Simulation summary

According to BEEF-vdW, rhombohedral SrCo4O8 (R-3m, no. 166) has a density of states within about 0.4 eV of the Fermi energy of 0.749 states/eV per atom, a spin polarisation near the Fermi level of -49.16 % and a maximum atom-resolved spin moment of 0.423 μB.